First-principles data

Calculations on Rb2Be3TeSe3 (Cc) with HSEsol yield a computed minimum direct energy gap of 3.51 eV, a computed E_g (with SOC) of 3.29 eV, a mass per unit volume of 4.35 g/cm3 and an energy above the convex hull of competing phases of 27 meV per atom.

With r2SCAN meta-GGA, we obtain for CsSrRh4As4 (P4/mmm) an elastic shear modulus of 34 GPa and a Young's modulus E of 86 GPa.

In the lab, Ag3SbS3 (R3c) shows a formation enthalpy of -141 kJ/mol (298 K, EMF). Calculations on pyrargyrite (Ag3SbS3) (R3c) with DFT (PBE) yield an enthalpy of formation of -0.14 eV atom⁻¹.

Calculations on Hf3Cu4Si4 (Immm) with r2SCAN meta-GGA yield a computed energy gap of 0.00 eV.

With r2SCAN+rVV10, we obtain for Ba2LuInSe5 (Cmc2_1) an elastic shear modulus of 24 GPa and a Young's modulus E of 60 GPa.

Calculations on Fe2Be3Ga (R-3m) with r2SCAN meta-GGA yield an atomic volume of 10.0 Å³ per atom.

Calculations on (C6O2Cl4)(Cl2) (C2/m) with r2SCAN+D4 yield an enthalpy of formation of -0.22 eV atom⁻¹.

Calculations on MgWRu8 (Amm2) with r2SCAN meta-GGA yield a mass per unit volume of 12.09 g/cm3, an energy above the convex hull of competing phases of 150 meV per atom, a cohesive energy (E_coh) of 5.93 eV atom⁻¹ and a DOS at E_F of 0.92 per eV per atom.

Calculations on Mg3MnTe4 (P-4m2) with r2SCAN+rVV10 yield a compression modulus of 39 GPa.

With r2SCAN+U, we obtain for Cs5Co2F12 (P2/m) a net magnetization of 0.26 μB per atom.

With HSE06 hybrid DFT, we obtain for LiAuBr4 (P-42c) an atomic volume of 32.5 Å³ per atom.

Calculations on LiMn4O5 (C2/m) with r2SCAN meta-GGA yield a maximum local magnetic moment of 3.93 Bohr magnetons, a spontaneous magnetization of 0.00 T, a magnitude of the spin polarisation of the Fermi-level density of states of 0.0 % and an energy by which FM order is favored over the best competing order of -76 meV per magnetic atom.